Ir4YLa in F-43m / PBEsol (remark: doubtful) / electron-phonon coupling parameter 0.264 / mean free path of electrons at 300 K 4.596 nm
ordered Ba0.75Ca0.25 in Fm-3m / r2SCAN (remark: doubtful) / electron-phonon coupling parameter 0.499 / mean free path of electrons at 300 K 3.445 nm
Si4C3Ge in P-43m / r2SCAN (remark: doubtful) / electron-phonon coupling parameter 0.156 / mean free path of electrons at 300 K 21.32 nm
Al6NbTi in Cmmm / r2SCAN / electron-phonon coupling parameter 0.132 / mean free path of electrons at 300 K 17.86 nm